Computed values

| formula | symmetry | theory | remark | ΔHf [eV/atom] |
|---|---|---|---|---|
| CMoN2Nb2 | P3m1 | DFT-PBEsol | - | -0.93 |
| GaLiP3Ta | Ama2 | DFT-PBEsol | - | -0.35 |
| TiZr2O6 | I4/mmm | DFT-PBEsol | - | -3.28 |
| CuNbO2S | Cc | DFT-PBE | - | -1.43 |
| BCd2O6V | R3 | rev-vdW-DF2 | doubtful: it includes the strain energy of another functional's geometry | -1.91 |
| AsBrZn2 | R3m | PET-OMat-S (machine-learned potential) | doubtful: it relaxed to a cell whose proportions differ from the given one's by over 8% | -0.42 |
| AgIn2Sn2 | Fmm2 | DFT-PBEsol | - | 0.05 |
| ZrTa3Si4 | Pm | SCAN | doubtful: it includes the strain energy of another functional's geometry | -0.47 |
| Ge7Si | Pmn21 | DFT (LDA) | - | 0.03 |
| AsIn2P | P-4m2 | DFT (LDA) | - | -0.21 |
| BiCaNaNbO6 | F-43m | MACE-MPA-0 (machine-learned potential) | - | -2.10 |
| CaBaSn2O6 | P4/mmm | MS2 | - | -2.40 |
| GaInSb2 | Cm | PET-MAD-S 1.6 (machine-learned potential) | - | 0.01 |
| GeLaMg | I41md | DFT (r2SCAN) | - | -0.65 |
| C5Si4Sn | P3m1 | DFT-PBEsol | - | 0.04 |
| As2In3LiSe2 | P-4m2 | PET-OMAD-S (machine-learned potential) | - | -0.51 |